elementary step CH₂C* + O* → CHC* + OH* on Mo(321) | RPBE//rev-vdW-DF2 | E_act vs. separately adsorbed reactants: 1.35 eV
elementary step CH₃C(CH)CHC(CH₃)CH₂O* + O* → CH₃C(C)CHC(CH₃)CH₂O* + OH* on Ru(101̄1) | rev-vdW-DF2 (remark: this method missed its lab check) | E_act vs. separately adsorbed reactants: 1.34 eV
reaction Ir(MeCp)(chd)* + O* → Ir(cyclo[CH2CHCHCHCHCH])(MeCp)* + OH* on Ir(111) precovered with 7.4 O per nm², 1.61 nm² cell, chd: 1,3-cyclohexadiene | optB88-vdW//rev-vdW-DF2 (remark: the same calculation in rev-vdW-DF2 missed its lab check on clean surfaces' barriers; an adsorbed state may be short-lived; the barrier may be too high, as the path starts above the reactants' lowest state) | E_act vs. separately adsorbed reactants: 0.76 eV
c-[C(O)CCHCH₂CCHCHCH₂]* + O* → c-[C(O)CCHCHCCHCHCH₂]* + OH* on Rh(211) | optB88-vdW//rev-vdW-DF2 (remark: the same calculation in rev-vdW-DF2 missed its lab check) | E_act vs. separately adsorbed reactants: 1.23 eV